## O9 Pb3 Sn2 Ti1 in #6, +1.6% biaxial strain in the (001) plane
DFT (PBEsol) results
volume per atom: 14 Å3/atom

## 2H-silicon carbide in #186, +1% biaxial strain in the (0001) plane
DFT (PBE) results
unit cell dimension a: 3.122 Å
c-axis lattice parameter: 5.063 Å
mass per unit volume: 3.117 g/cm3
avg. NN distance r$_{NN}$: 1.907 Å
shortest bond length from Si to its first coordination sphere: 1.907 Å
first-shell Si bond distance (max.): 1.909 Å
measured: unstrained SiC (2H (wurtzite), P63mc): a = 3.08, c = 5.05 Å; unstrained SiC (2H wurtzite, P63mc): density = 3.2 g/cm³ (single crystal, X-ray density, X-ray diffraction)

## Al2 Ga2 S1 Se3 in #156, at 1.5 GPa
HSE06@PBE results
theoretical lowest direct bandgap: 2.427 eV

## Si3C2Ge in Cm, -0.75% biaxial strain in the (001) plane
GFN1-xTB (tight binding) results
energy relative to the unstrained structure: 1.376 meV per atom
average in-plane stress (tensile positive): -1.997 GPa

## Hf4 S5 Se2 Te1 in #8
SCAN results
remark: doubtful: the gap is so narrow that the bands may be inverted
orientationally averaged effective hole mass (harmonic average): 0.415 m_e

## C1 N1 Nb1 Ta1 in #6, +3% uniaxial strain along [100]
DFT (PBE) results
volume per atom: 14 Å3/atom

## As1 Mn1 Pt1 in #216, no spin
MS2 results
energy relative to the FM-initialized state: 1875 meV per Mn atom

## Al2InGa3Sb6 in P31m, -1.2% biaxial strain in the (0001) plane
DFT (PBEsol) results
volume per atom: 29 Å3/atom